DFT results

## In-Ga-Zn oxide (amorphous, 2:1:1 metal atomic ratio), hydroxyl's O at an O vacancy holding two H (charge +2)
HSE06 ΔSCF on r²SCAN geometries results
remark: a learned potential made the glass; some sites include a lasting rearrangement of the glass
1-standard-deviation spread of the O 1s XPS chemical shift over 7 sites: 0.40 eV

## amorphous In-Ga mixed oxide with a molar In-to-Ga ratio of 2:1, O atom (of those within 4 Å) whose 1s level changes most at an O vacancy (charge +2)
LAK ΔSCF on r²SCAN geometries results
remark: not checked against measurements; a learned potential made the glass; some sites aren't minima in HSE06; some sites include a lasting rearrangement of the glass
1-standard-deviation spread of the O 1s XPS chemical shift over 7 sites: 0.38 eV

## amorphous InGaZnO4, O atom (of those within 4 Å) whose 1s level changes most at an O vacancy holding one H (charge -1; with two electrons trapped on metals)
r²SCAN ΔSCF results
remark: not checked against measurements; a learned potential made the glass; some sites may ionize in a larger cell; some sites aren't minima in HSE06; some sites include a lasting rearrangement of the glass; most sites are probably less stable than at charge +1
1-standard-deviation spread of the O 1s XPS chemical shift over 47 sites: 0.49 eV

## amorphous In-Zn mixed oxide with a molar In-to-Zn ratio of 2:1, O atom (of those within 4 Å) whose 1s level changes most at an O vacancy (charge +2)
HSE06 ΔSCF on r²SCAN geometries results
remark: not checked against measurements; a learned potential made the glass; some sites include a lasting rearrangement of the glass
1-standard-deviation spread of the O 1s XPS chemical shift over 8 sites: 0.38 eV